First-principles data

According to rev-vdW-DF2, AsOF in Pnma has a formation energy from the elements of -1.67 eV/atom.
According to MACE-MPA-0 (machine-learned potential), RbGaHf2O6 in P4/mmm has a formation energy from the elements of -2.81 eV/atom.
At the HSE level, BaAu4Bi4 in I4/m shows a formation energy from the elements of -0.24 eV/atom.
According to HSE, CaLaPd2Pb2 in P-3m1 has a formation energy from the elements of -0.80 eV/atom.